DFT results

MoW₃S₂Se₆, two-dimensional (2D) nanosheet, -1.5% biaxial strain in its plane
functional: PET-OMat-S (machine-learned potential)
strain energy E_s: 6.189 meV per atom
mean normal membrane stress (tension positive): -2.173 N/m

AgCuAl₂Se₄ (I4̄, no. 82)
functional: GGA-PBE
hole conductivity effective mass (directional harmonic mean): 0.375 mₑ

B4 zinc oxide
functional: DFT-LDA
computed smallest direct gap: 0.801 eV
lab value: band gap 3.2 eV (bulk)

HfAg₃C (Pm3̄m, no. 221)
functional: DFT-LDA
mass density: 11.11 g/cm3
average distance from each atom to its closest neighbor: 2.302 Å
a-axis lattice constant: 4.252 Å
mean distance d_avg of the 12 nearest atoms from the Hf site: 3.006 Å